Calculated properties

Q: What does r²SCAN give for Mo (bcc) sigma-5 (310)[001] symmetric tilt boundary containing Au (substitutional at the most compressed Mo site, one solute per 0.78 nm²) (remark: this method missed its lab check)?
A: The segregation energy from a substitutional site in bulk Mo (negative if bound) is -0.02 eV.

Q: What does rev-vdW-DF2 give for interfacial Ta in the Mo(110)/two-layer graphene coincidence supercell (solute density one per 1.12 nm², 16:22 coincidence cell, 6.2° rotation, graphene strained by -0.1% and -2.6%) (remark: not checked against measurements; an idealized interface, with no sites tried inside the graphene)?
A: The segregation energy from a substitutional site in bulk Mo (negative if bound) (most stable site) is -0.15 eV.